Simulation summary

N on O's site next to a vacancy of O in hexagonal La2O3 (P-3m1) (charge 0, spin 1/2, on the O site with 6 La at a mean 2.73 Å and the O site with 4 La at a mean 2.39 Å, about Cs symmetry, nucleus: La with 6 O at 2.36 to 2.85 Å and 1 N at 2.41 Å, 5.49 Å from the atom with the most spin) was studied in PBEsol on HSE06 geometries (remark: the isotropic part lacks core polarization), where its isotropic hyperfine constant a_iso of ¹³⁹La equals 13.9 MHz and its ¹³⁹La dipolar hyperfine term A_dip (A∥ = A_iso + 2A_dip) equals 0.16 MHz.